Simulation summary

| Crystal | Symmetry | Theory | Remark | Lowest optical phonon at the zone centre (negative if imaginary) [cm⁻¹] |
|---|---|---|---|---|
| CoNbO3 | R-3 | r²SCAN | not the ground state | 128.2 |